Computed values

LDA predicts that GaB₃P₄ (P-43m, cubic) (remark: doubtful: it includes the strain energy of another functional's geometry) has an enthalpy of mixing ΔH_mix from the F-43m end members BP and GaP of 208.6 meV per atom.